First-principles data

tetragonal Cu2AlTlSe4 [I-4] | GGA-PBEsol | volume 23 Å³/atom
trigonal LaY2NC2 [P-3m1], +1% biaxial strain in the (0001) plane | AM05 | volume 17 Å³/atom
SbInS3 [P21/m] | GGA-PBEsol | static dielectric constant 48
tetragonal PdPt7Si4 [I-42m] | r²SCAN (remark: without LO-TO splitting) | highest zone-center phonon frequency 432 cm-1